Within optB88-vdW//r2SCAN+rVV10, the reaction O-H* + TiCl4 → O-TiCl3* + HCl at a full inhibitor layer of acetic acid (bound by AcOH + OH* → C2H3O2* + H2O; 3.4 per nm²) on amorphous SiO2 film surface with an areal OH density of 4.1/nm² (in-plane cell area 1.45 nm²) (remark: not checked against measurements; one patch of a glass that a learned potential made; the slab has a lower form) is found to have an energy of the transition state with respect to the separated reactants of 0.54 eV, an activation energy from the adsorbed state of 1.42 eV, an E(adsorbed products) − E(separated reactants) of -0.07 eV and a reaction energy to the fully separated products, referenced to the separated reactants of 0.13 eV.

Within optB88-vdW//r2SCAN+rVV10, the reaction SiH3(NSi2H6) → SiH2(NSi2H6)* + H* at a full inhibitor layer of (dimethylamino)trimethylsilane (bound by SiMe3(NMe2) → SiC5H14N* + ½ H2; 2.0 per nm²), less one molecule per cell, on bare W(110) (1.48 nm² cell) (remark: not checked against measurements) is found to have an energy of the transition state with respect to the separated reactants of -5.39 eV, an activation energy from the adsorbed state of 0.06 eV, an inhibitor-induced shift in transition-state energy (inhibited minus uninhibited surface, each at its best site) of -0.02 eV and an E(adsorbed products) − E(separated reactants) of -5.76 eV.

Within rev-vdW-DF2//r2SCAN+rVV10, the reaction HfCp(NMe2)3 → Hf(C5H5)(NMe2)2* + NMe2* (HfCp(NMe2)3 = (cyclopentadienyl)tris(dimethylamido)hafnium) at a full inhibitor layer of trimethylamine (bound by NMe3 → C3H8N* + ½ H2; 3.2 per nm²) on clean (0001) facet of Ru (in-plane cell area 1.57 nm²) (remark: not checked against measurements; from a constrained structure, not a true saddle; the inhibitors move aside, over an unknown barrier) is found to have an energy of the transition state with respect to the separated reactants of 2.02 eV, an activation energy from the adsorbed state of 2.73 eV and an inhibitor-induced shift in transition-state energy (inhibited minus uninhibited surface, each at its best site) of 3.80 eV.

The reaction O-[C3H9Si]* + MoO2Cl2 → O-MoOCl2(O[C3H9Si])* at a full inhibitor layer of (dimethylamino)trimethylsilane (bound by SiMe3(NMe2) + H* → SiC3H9* + C2H7N; 3.4 per nm²) on amorphous TiO2 film surface with an areal OH density of 4.1/nm² (in-plane cell area 1.46 nm²) was studied in HSE06-D3(BJ)//r2SCAN+rVV10 (remark: not checked against measurements; one patch of a glass that a learned potential made), where its energy of the transition state with respect to the separated reactants equals 0.72 eV, its activation energy from the adsorbed state equals 1.34 eV and its E(adsorbed products) − E(separated reactants) equals -0.64 eV.

Within rev-vdW-DF2//r2SCAN+rVV10, the reaction Co(CO)3(NO) → Co(CO)2(NO)* + CO on amorphous Si3N4 surface with 4.3 NH2 nm⁻² and 4.3 NH nm⁻² (in-plane cell area 1.16 nm²) (remark: r2SCAN+rVV10 missed its lab check on barriers; its edge-sharing tetrahedra may be unusually reactive; one patch of a glass that a learned potential made; the slab has a lower form) is found to have an energy of the transition state with respect to the separated reactants of 0.62 eV.

Within HSE06-D3(BJ)//r2SCAN+rVV10, the reaction WF6 → WF5* + F* at a full inhibitor layer of acetic acid (bound by AcOH + OH* → C2H3O2* + H2O; 5.4 per nm²), less one molecule per cell, on amorphous Al2O3 film surface with an areal OH density of 7.2/nm² (in-plane cell area 1.11 nm²) (remark: not checked against measurements; a higher saddle may lie on the way; a surface atom is drawn up, over an unknown barrier; one patch of a glass that a learned potential made; the reference layer relaxed to a lower form; the slab has a lower form; the top may be a constrained point on the way into the layer) is found to have an energy of the transition state with respect to the separated reactants of 2.14 eV and an inhibitor-induced shift in transition-state energy (inhibited minus uninhibited surface, each at its best site) of 3.64 eV.

The reaction MoOCl4 → MoCl4* + O* at a full inhibitor layer of 3-hexyne (bound by hexyne → C6H9* + ½ H2; 3.3 per nm²) on clean (110) facet of Mo (in-plane cell area 1.54 nm²) was studied in optB88-vdW//r2SCAN+rVV10 (remark: not checked against measurements; from a constrained structure, not a true saddle), where its energy of the transition state with respect to the separated reactants equals -1.55 eV and its inhibitor-induced shift in transition-state energy (inhibited minus uninhibited surface, each at its best site) equals 4.05 eV.

The reaction O-H* + MoOCl4 → O-MoCl4(OH)* on amorphous Ta2O5 film surface with an areal OH density of 4.7/nm² (in-plane cell area 1.27 nm²) was studied in r2SCAN+rVV10 (remark: this method missed its lab check on barriers; one patch of a glass that a learned potential made; the slab has a lower form), where its energy of the transition state with respect to the separated reactants equals -0.93 eV.

Within rev-vdW-DF2//r2SCAN+rVV10, the reaction Ru(EtCp)2 → C14H17Ru* + H* (by C-H scission, on the surface's metal atoms; Ru(EtCp)2 = bis(ethylcyclopentadienyl)ruthenium) at a full inhibitor layer of hexanethiol (bound by HexSH → C6H13S* + ½ H2; 5.6 per nm²) on bare TiN(100) slab (in-plane cell area 1.78 nm²) (remark: not checked against measurements; from a constrained structure, not a true saddle) is found to have an energy of the transition state with respect to the separated reactants of 6.82 eV and an inhibitor-induced shift in transition-state energy (inhibited minus uninhibited surface, each at its best site) of 6.33 eV.